## YRuGa3 (#221)
r2SCAN results
nearest-neighbour Ru–Ga distance: 2.65 angstrom
nearest-neighbour Y–Ga distance: 2.95 angstrom

## Cu2O(SeO3) (P21/c)
r2SCAN results
nearest-neighbour Se–O distance: 1.70 angstrom
nearest-neighbour Cu–O distance: 1.92 angstrom

## Ba2SiS4 (P21/m)
r2SCAN+rVV10 results
nearest-neighbour Si–S distance: 2.11 angstrom
nearest-neighbour Ba–S distance: 3.09 angstrom

## hafnium(IV) nitride (#12)
r2SCAN results
nearest-neighbour Hf–N distance: 2.10 angstrom

## Cu2Al2TeS3 (#5)
r2SCAN results
nearest-neighbour Al–S distance: 2.27 angstrom
nearest-neighbour Cu–S distance: 2.31 angstrom
nearest-neighbour Cu–Te distance: 2.56 angstrom

## SrGeO4H2 (#122)
r2SCAN results
nearest-neighbour O–H distance: 1.21 angstrom
nearest-neighbour Ge–O distance: 1.76 angstrom
nearest-neighbour Sr–O distance: 2.57 angstrom

## C10H26O6P2Sn (#2)
r2SCAN+rVV10 results
nearest-neighbour H–C distance: 1.09 angstrom
nearest-neighbour H–P distance: 1.40 angstrom
nearest-neighbour C–O distance: 1.44 angstrom
nearest-neighbour P–O distance: 1.50 angstrom
nearest-neighbour Sn–C distance: 2.13 angstrom

## Ag3(PF6)F2 (#21)
r2SCAN+rVV10 results
nearest-neighbour P–F distance: 1.60 angstrom
nearest-neighbour Ag–F distance: 2.13 angstrom

## Dy2CdTe4 (#227)
r2SCAN+rVV10 results
nearest-neighbour Cd–Te distance: 2.82 angstrom
nearest-neighbour Dy–Te distance: 3.06 angstrom

## Rb3Mn2Cl7 (I4/mmm)
r2SCAN+U+rVV10 results
nearest-neighbour Mn–Cl distance: 2.50 angstrom
nearest-neighbour Rb–Cl distance: 3.23 angstrom

## 1T-ZrS2 (P-3m1)
r2SCAN+rVV10 results
nearest-neighbour Zr–S distance: 2.57 angstrom

## CoSn(SO4)2 (#2)
r2SCAN+U results
nearest-neighbour S–O distance: 1.46 angstrom
nearest-neighbour Co–O distance: 2.02 angstrom
nearest-neighbour Sn–O distance: 2.55 angstrom

## W3Se4S2 (#187)
r2SCAN+rVV10 results
nearest-neighbour W–S distance: 2.43 angstrom
nearest-neighbour W–Se distance: 2.52 angstrom

## RbNa7Co2O6 (#12)
r2SCAN+U results
nearest-neighbour Co–O distance: 1.83 angstrom
nearest-neighbour Na–O distance: 2.23 angstrom
nearest-neighbour Rb–Na distance: 3.11 angstrom

## NaAgF4 (#140)
r2SCAN results
nearest-neighbour Ag–F distance: 1.93 angstrom
nearest-neighbour Na–F distance: 2.39 angstrom

## MgGa2SiN4 (#121)
r2SCAN results
nearest-neighbour Si–N distance: 1.75 angstrom
nearest-neighbour Ga–N distance: 1.95 angstrom
nearest-neighbour Mg–N distance: 2.06 angstrom

## silver(II) disulfate (#2)
r2SCAN results
nearest-neighbour S–O distance: 1.42 angstrom
nearest-neighbour Ag–O distance: 2.15 angstrom

## YAgS2 (#156)
r2SCAN results
nearest-neighbour Ag–S distance: 2.47 angstrom
nearest-neighbour Y–S distance: 2.70 angstrom

## Ba2SiSe4 (#11)
r2SCAN+rVV10 results
nearest-neighbour Si–Se distance: 2.26 angstrom
nearest-neighbour Ba–Se distance: 3.22 angstrom

## calcium hafnate (#148)
r2SCAN results
nearest-neighbour Hf–O distance: 2.04 angstrom
nearest-neighbour Ca–O distance: 2.31 angstrom

## Fe2WO6 (#60)
r2SCAN+U results
nearest-neighbour W–O distance: 1.88 angstrom
nearest-neighbour Fe–O distance: 1.94 angstrom

## Sc3GeSe2 (Immm)
r2SCAN results
nearest-neighbour Sc–Ge distance: 2.67 angstrom
nearest-neighbour Sc–Se distance: 2.74 angstrom

## β-YF3-type ytterbium fluoride
r2SCAN results
nearest-neighbour Yb–F distance: 2.17 angstrom

## yttrium oxyfluoride (#61)
r2SCAN results
nearest-neighbour Y–O distance: 2.24 angstrom
nearest-neighbour Y–F distance: 2.35 angstrom